With rev-vdW-DF2, we obtain for MoTaS4 (P-6m2) (-0.5% uniaxial strain along [0001]) a near-Fermi-level density of states (DOS, window half-width ≈ 0.2 eV) of 0.410 states/eV per atom.
With SCAN, we obtain for Ca3BiO6 (R-3) a near-Fermi-level density of states (DOS, window half-width ≈ 0.2 eV) of 1.260 states/eV per atom.
With LDA, we obtain for ZrPt2Se4Te2 (No. 156) a near-Fermi-level density of states (DOS, window half-width ≈ 0.2 eV) of 0.255 states/eV per atom.
With LDA, we obtain for intermetallic TaWCo6 (No. 107) a near-Fermi-level density of states (DOS, window half-width ≈ 0.2 eV) of 1.161 states/eV per atom.
With HSE, we obtain for hafnium (No. 229) a near-Fermi-level density of states (DOS, window half-width ≈ 0.2 eV) of 1.692 states/eV per atom and a mean Fermi velocity ⟨vF⟩ of 4.303 10⁵ m/s.
With OFR2, we obtain for intermetallic Hf2Ni3CuAl2 (No. 156) (at 6 GPa) a near-Fermi-level density of states (DOS, window half-width ≈ 0.2 eV) of 0.397 states/eV per atom.
Calculations on intermetallic YPt4Ag (No. 216) (keeping the CaPt4Ag lattice) with r²SCAN yield a near-Fermi-level density of states (DOS, window half-width ≈ 0.2 eV) of 0.677 states/eV per atom.
Calculations on intermetallic Mo3Pt3Co2 (No. 25) with r²SCAN yield a near-Fermi-level density of states (DOS, window half-width ≈ 0.2 eV) of 0.772 states/eV per atom, a spin polarization near the Fermi level of -20.43 % and a maximum local spin moment of 1.822 μ_B.
Calculations on intermetallic MnPt2Al (No. 65) with GGA-PBEsol (remark: not the ground state) yield a near-Fermi-level density of states (DOS, window half-width ≈ 0.2 eV) of 0.427 states/eV per atom, a mean Fermi velocity ⟨vF⟩ of 4.518 10⁵ m/s, a spin polarization near the Fermi level of -14.37 %, a maximum local spin moment of 3.613 μ_B and an orbital contribution to the magnetic moment of the most magnetic element of 0.047 μ_B.
Calculations on A15 Cr3Rh (biaxially strained by +0.5% in the (001) plane) with r2SCAN+SOC yield a near-Fermi-level density of states (DOS, window half-width ≈ 0.2 eV) of 1.502 states/eV per atom, a strain energy of 0.989 meV/atom and a mean in-plane stress (negative in compression) of 2.576 GPa.
Calculations on intermetallic LaAuGa6 (No. 123) with optB88-vdW yield a near-Fermi-level density of states (DOS, window half-width ≈ 0.2 eV) of 0.289 states/eV per atom.
With r²SCAN, we obtain for gamma titanium aluminide (shear strain of +3% between the [110] and [001] directions) a near-Fermi-level density of states (DOS, window half-width ≈ 0.2 eV) of 0.794 states/eV per atom, a mean Fermi velocity ⟨vF⟩ of 4.081 10⁵ m/s, a strain energy of 5.638 meV/atom and a shear component of the stress tensor of 3.744 GPa.
Calculations on intermetallic Pd3Al (No. 65) (keeping the Ni3Al lattice) with r²SCAN yield a near-Fermi-level density of states (DOS, window half-width ≈ 0.2 eV) of 0.346 states/eV per atom.
Calculations on the lead platinum nitride PbPtN (No. 131) with LAK yield a near-Fermi-level density of states (DOS, window half-width ≈ 0.2 eV) of 0.330 states/eV per atom.
Calculations on Hf2TaSi2Ge (No. 65) with optB88-vdW yield a near-Fermi-level density of states (DOS, window half-width ≈ 0.2 eV) of 0.479 states/eV per atom.
With r²SCAN, we obtain for Hf2ZrTi3Ge2Si (No. 38) (keeping the ZrNb2Ti3Ge2Si lattice) a near-Fermi-level density of states (DOS, window half-width ≈ 0.2 eV) of 0.490 states/eV per atom.